the coincidence interface of RuAl(110) with N-terminated TiN(111), matched at 13:21 surface cells, rotated by 11.3°, TiN strained by 1.7% and -1.2% by r2SCAN+rVV10 (remark: not checked against measurements; an idealized interface) => work of separation on the RuAl side of the interface, with the RuAl interfacial layer left behind 5.13 J/m^2